According to r²SCAN+rVV10 with HSE06 band edges, the orthorhombic Cu2MgSiSe4(110)/cubic ZrO2(111) heterojunction has a valence band offset E_v(film) − E_v(substrate) of 2.71 eV and a conduction band offset E_c(film) − E_c(substrate) of -0.167 eV.
According to r²SCAN+rVV10, WS2 monolayer/Cu(110) has an unrelaxed separation energy per unit area of 0.946 J/m^2, an interfacial separation d_int of 2.22 angstrom, a work function Φ of the contact of 4.48 eV and a vacuum level with the sheet relative to that without it of -0.0609 eV.
According to r²SCAN+rVV10 with HSE06 band edges, Ia-3 Sc2O3(110) on Fm-3m HfO2(110) has a valence band offset E_v(film) − E_v(substrate) of -0.442 eV and a conduction band offset E_c(film) − E_c(substrate) of -0.188 eV.
According to r²SCAN+rVV10, W(100) (Pm-3n) deposited on hexagonal NiSb(10-10) has an ideal work of separation of 3.10 J/m^2, a shortest interfacial contact distance of 2.59 angstrom and a work function of the film minus that of the substrate of -0.326 eV.
At the r²SCAN+rVV10 level, P63/mmc PtSn(10-10) on P63/mmc Mg(0001) shows an ideal work of separation of 1.60 J/m^2, a shortest interfacial contact distance of 2.74 angstrom and a work function of the film minus that of the substrate of 0.663 eV.
At the r²SCAN+rVV10 with HSE06 band edges level, PbO/PtS2 bilayer (remark: this method failed a lab check: barrier for holes) shows a valence band offset E_v(bottom layer) − E_v(top layer) of -1.10 eV.
According to r²SCAN+rVV10, hexagonal Ti(0001) deposited on tetragonal Mo2N(100), coincidence cell 2 has an ideal work of separation of 4.82 J/m^2, a shortest interfacial contact distance of 2.04 angstrom and a work function of the film minus that of the substrate of 0.621 eV.
At the r²SCAN+rVV10 with HSE06 band edges level, the trigonal CaZn2P2(10-11)/orthorhombic MoO3(100) heterojunction shows a valence band offset E_v(film) − E_v(substrate) of 2.92 eV and a conduction band offset E_c(film) − E_c(substrate) of 1.21 eV.
According to r²SCAN+rVV10, cubic Al(111) deposited on rhombohedral Ba3V2O8(0001) (remark: this method failed a lab check: work of separation) has an ideal work of separation of 0.435 J/m^2.
At the r²SCAN+rVV10 level, orthorhombic Mo2C(010) deposited on cubic GaN(110) (remark: this method failed a lab check: work of separation) shows an ideal work of separation of 2.94 J/m^2.
At the r²SCAN+rVV10 level, Sb10Se3 [No. 166] shows a formation enthalpy of -0.1 eV/atom.
At the r²SCAN+rVV10 level, tetragonal IrO2(110) deposited on SiO2(001) (P4_12_12) shows a shortest interfacial contact distance of 1.66 angstrom.
According to r²SCAN+rVV10 with HSE06 band edges, the cubic AlSb(111)B/hexagonal MoSe2(0001) heterojunction has a valence band offset E_v(film) − E_v(substrate) of 0.910 eV and a conduction band offset E_c(film) − E_c(substrate) of 1.06 eV.
According to r²SCAN+rVV10 with HSE06 band edges, the cubic GaSb(110)/cubic AlSb(110) heterojunction has a valence band offset E_v(film) − E_v(substrate) of 0.520 eV and a conduction band offset E_c(film) − E_c(substrate) of -0.420 eV. Measurements on the interface of GaSb with AlSb find a valence band offset of 0.4 eV (GaSb's edge is the higher, superlattice) and a conduction band offset of 0.487 eV (AlSb's edge is the higher, 300 K).
According to r²SCAN+rVV10, cubic Na2S(111) deposited on hexagonal PbI2(0001) has an ideal work of separation of 0.232 J/m^2, a shortest interfacial contact distance of 3.60 angstrom and a dipole-induced potential shift at the interface of -0.311 eV.
At the r²SCAN+rVV10 with HSE06 band edges level, cubic RhSi(110) deposited on tetragonal AlInAs2(112) [zincblende (110)] (remark: this method failed a lab check: a barrier's change between two metals on one substrate) shows an n-type Schottky barrier of 0.659 eV and a p-type Schottky barrier of 0.739 eV.